First-principles data

Q: What does ωB97M-V//PBE0-D3(BJ) give for the gas-phase reaction Si(CH3)3(OH) → Si(CH2)(CH3)2 + H2O (remark: this method missed its lab check on main-group barriers; the saddle lies below the separated products)?
A: The enthalpy barrier at 298 K for one step is 298.0 kJ/mol.

Q: What does r²SCAN give for an O atom (bonded to 2 In and 1 Ga; 3.30 Å from the defect) at an O vacancy (charge 0; the missing O was bonded to 3 In and 1 Ga; nearest metals In at 1.7 Å, In at 2.2 Å, Ga at 2.2 Å, In at 2.3 Å and Ga at 3.5 Å) in InGaZnO4 with an amorphous structure (remark: such values missed their lab check; a learned potential made the glass; it may ionize in a larger cell)?
A: The nuclear quadrupole coupling constant C_Q of ¹⁷O is 4.68 MHz and the asymmetry parameter η of the electric field gradient tensor is 0.45.

Task: estimate the LAK + Boltzmann transport with a constant mean free path result for C14 YOs2 (space group P63/mmc) (r2SCAN structure) (remark: the same calculation in r2SCAN missed its lab check; a component's sign depends on the scattering that is assumed).
Answer: ordinary RH at 295 K (H ∥ a, low-field limit, negative if electron-like) 0.721 ×10⁻¹⁰ m³/C, initial slope dρ_H/dB of the ordinary Hall resistivity at 295 K for B ∥ c (negative if electron-like) 2.48 ×10⁻¹⁰ m³/C and orientation-averaged normal Hall coefficient at 295 K (low field, negative for n-type conduction) 1.31 ×10⁻¹⁰ m³/C

Task: estimate the ωB97M(2)//PBE0-D3(BJ) result for the gas-phase reaction InMe2(OMe) → InHMe2 + HCHO (remark: not checked against measurements).
Answer: reaction enthalpy ΔHr at T = 298 K 128.5 kJ/mol

Q: What does r2SCAN on r2SCAN+rVV10 geometries give for an N atom (bonded to 2 C and Mo; 1.8 Å above the adsorbate-free surface's top heavy atom) of intact adsorbed Mo(NMe2)4 on NH2/NH-terminated a-Si3N4 (4.3 NH2 nm⁻², 4.3 NH nm⁻²) (coverage 0.86 per nm²) (remark: one small patch, and a learned potential made the glass; the surface is metastable, as it has a lower form; partly dissociated, with a bond stretched by over 18%; a bond of the surface opens)?
A: The atoms-in-molecules (AIM) charge on N in the ground state is -1.21 e, the Q_Bader of N (final state, incl. core-hole charge) is -1.17 e and the Bader electrons gained by the adsorbate upon core-hole creation (overestimates the charge transfer) is 0.13.

Q: What does transition-state theory on ωB97M-V//r2SCAN+rVV10 give for the reaction pyridine → C5H5N(H)* (in which the surface's O-H bond parts, with what it took from the surface in brackets) on amorphous WO3 surface bearing 4.1 OH groups per square nanometer, a model of the native oxide on W metal (1.46 nm² cell, gas at 10 Pa) (remark: r2SCAN+rVV10 missed its lab check on sticking probabilities; no saddle was found; one patch of a glass that a learned potential made)?
A: The log10 of the gross forward rate per site in s⁻¹ at 250 °C, not corrected for the reverse reaction is 4.4.

Q: What does r²SCAN give for a Si_Al center in AlN (charge -1)?
A: The 3-atom average of the N net atomic charge (Bader) at 3.2 Å from the defect center is -2.40 e, the Bader partial charge q on one aluminum atom lying 3.5 Å from the defect center is 2.39 e, the 2-atom average of the Al net atomic charge (Bader) at 3.6 Å from the defect center is 2.40 e and the Bader partial charge q on one aluminum atom lying 4.8 Å from the defect center is 2.40 e.

Task: estimate the r²SCAN result for a Si_Hf-V_O pair in monoclinic HfZrO4 (space group Pc, no. 7) (polar orthorhombic phase, Hf and Zr in alternate (001) planes, charge 0, on the O site with 2 Hf at 2.04 to 2.13 Å and 1 Zr at 2.17 Å, atom: Hf with 6 O at 2.01 to 2.26 Å and 1 Si at 2.92 Å, 2.2 Å from the defect).
Answer: QTAIM atomic charge of Hf in the ground state 2.56 e and Bader charge difference Δq of Hf (defective minus pristine crystal) -0.10 e

Q: What does HSE give for wurtzite Al0.67Sc0.33N alloyed with In at 16.7% of the cation sites (stress-free, one quasi-random Al24Sc16In8N48 cell) (remark: this method missed its lab check)?
A: The computed band gap (counting any defect levels) is 3.92 eV.

Q: What does HSE give for polar orthorhombic (Pca21) ZrO2 with Ce on 12.5% of the cation sites, with the dopants filling adjacent cation planes in turn, normal to the polar phase's c axis (stress-free, Zr28Ce4O64 cell) (remark: not checked against measurements)?
A: The computed band gap (counting any defect levels) is 3.99 eV.

Q: What does CCSD(T)//ωB97X-D3(BJ) give for the gas-phase dissociation GaMe3(CO) → GaMe2(CO) + CH3 (remark: not checked against measurements)?
A: The BDE at 0 K is 3.10 eV.

Task: estimate the transition-state theory on r2SCAN+rVV10 result for a single Cu adatom on bare α-quartz SiO2(0001), closed by siloxane bridges (remark: this method missed its lab check on barriers; the prefactor is assumed, and may be tenfold off).
Answer: jump rate per path along the easiest diffusion direction at 25 °C 1.7e+11 s⁻¹

Q: What does CCSD(T)//PBE0-D3(BJ) give for the gas-phase reaction SiH3I → SiH3 + I (remark: not checked against measurements)?
A: The reaction enthalpy ΔrH at T = 298 K is 303.2 kJ/mol.

Task: estimate the r2SCAN with semicore states result for an O atom (bonded to 3 In at 2.08 to 2.11 Å) in amorphous In-Zn oxide (In:Zn = 5:1) (defect-free, quenched sample 2) (remark: such values missed their lab check; a learned potential made the glass).
Answer: nuclear quadrupole coupling constant C_Q of ¹⁷O 4.60 MHz

Task: estimate the rev-vdW-DF2 result for CH3CHCH_ads → CH3CCH_ads + H_ads on aluminum-terminated RuAl(100) (remark: this method missed its lab check).
Answer: ETS − EIS, with the adsorbed reactant as initial state 1.06 eV

Q: What does r2SCAN+rVV10//rev-vdW-DF2 give for solid Ti(C4H9O)(C6H6NO)2(OiPr) (C4H9O has SMILES CC(C)C[O-], C6H6NO has SMILES [O-]Cc1ccccn1) (molecular crystal, space group P21/c, 4 formula units per primitive cell) (remark: the same calculation in rev-vdW-DF2 missed its lab check on differences between like compounds)?
A: The sublimation energy excluding zero-point and thermal contributions is 180.0 kJ/mol and the ΔH_sub(298 K) estimated as ΔE_static − 2RT is 175.1 kJ/mol.

Task: estimate the B2GP-PLYP-D3(BJ)//ωB97X-D3(BJ) result for gaseous [GaI3]2 (name: gallium triiodide dimer) (remark: not checked against measurements; probably a little low, as the bonds to iodine come out too short).
Answer: vertical electron affinity EA_v 1.63 eV and anion vertical detachment energy (after anion rearrangement) 4.22 eV

Task: estimate the rev-vdW-DF2 with HSE06 band edges result for a Rh_Mg center in MgO (with the pure elements as reservoirs) (remark: not checked against measurements).
Answer: defect formation energy E^f for a mid-gap Fermi level 5.39 eV and favored charge state for the Fermi level at the gap center 1 e

Task: estimate the rev-vdW-DF2 result for V (single atom) / free-standing pristine 1L 1H-NbS2 (at the transition state for passing through).
Answer: sheet deformation energy 4.74 eV

Q: What does r2SCAN on r2SCAN+rVV10 geometries give for tantalum substituted on the hafnium site at the 180° domain wall on (010) in ferroelectric Pca2_1 HfO2 (with the tetragonal pattern kept and the polar layers in register, charge +1, defect at (0, 0, 0) of the non-polar parent's cell, one defect per 53 Å² of wall) (remark: not checked against measurements; uncorrected for its images' field, which can attract the wall)?
A: The defect–domain-wall binding energy (positive = attractive) is 0.211 eV and the magnitude of the energy change of the defect from one domain to the other is 0.000 eV.

Task: estimate the r2SCAN+rVV10//rev-vdW-DF2 result for the reaction Ta(CO)2* → Ta(CO)* + CO* on Si-terminated TaSi2(10-12) (remark: the same calculation in rev-vdW-DF2 missed its lab check; the barrier may be too low, as DFT didn't follow the whole path).
Answer: ETS − EIS, with the adsorbed reactant as initial state 0.56 eV

Q: What does transition-state theory on rev-vdW-DF2//r2SCAN+rVV10 give for the reaction aniline → C6H7N(H)* (in which the surface's O-H bond parts, with what it took from the surface in brackets) on amorphous MoO3, OH coverage 4.1 nm⁻² (native MoOx model) (1.46 nm² cell, gas at 10 Pa) (remark: this method missed its lab check on sticking probabilities; an electron probably moves on adsorption; no saddle was found; one patch of a glass that a learned potential made; the adsorbed molecule is an ion; the product can fall back, so it assumes a further step that takes 1 s)?
A: The log10 of the site-normalized net reaction rate in s⁻¹ at 150 °C, with competing channels neglected is -1.7, the log10 of the site-normalized net reaction rate in s⁻¹ at 250 °C, with competing channels neglected is -4.1, the log10 of the site-normalized net reaction rate in s⁻¹ at 350 °C, with competing channels neglected is -5.7 and the log10 of the site-normalized net reaction rate in s⁻¹ at 450 °C, with competing channels neglected is -6.8.

Q: What does HSE give for bromine hopping between interstitial positions in polar orthorhombic HfO2 (space group Pca21, no. 29) (path: the lowest for long-range travel along one line, charge +1) (remark: a rival form or path lies close; not checked against measurements)?
A: The lowest principal value of the migration dipole tensor, P_saddle − ⟨P_ground⟩ with the ground state averaged over its orientations (positive when it dilates the lattice) is -14.0 eV, the intermediate principal component of the activation elastic dipole, saddle point minus orientation-averaged ground state (positive if it expands the crystal) is -5.5 eV and the largest eigenvalue of ΔPij = Pij(saddle) − ⟨Pij(ground state)⟩ averaged over orientations (positive for lattice expansion) is 12.2 eV.

Task: estimate the GGA-PBEsol result for wurtzite AlN alloyed with La at 8.33% of the cation sites ((0001) film at -2% biaxial strain, one quasi-random Al44La4N48 cell, uniform polarization reversal through the layered hexagonal structure) (remark: not checked against measurements).
Answer: ferroelectric switching barrier 525.4 meV per formula unit, relative energy of the reversed state (initial state = 0, dopants not redistributed) 0.6 meV per formula unit and Ps = ΔP/2 along the c axis 136.1 μC/cm²